DFT results

HSE run on Bi2 O2 Te1 (#139) finished: theoretical band gap E_g = 0.34 eV
HSE run on Ge₄(CO₃)Cl₆·H₂O (#11) finished: theoretical band gap E_g = 4.29 eV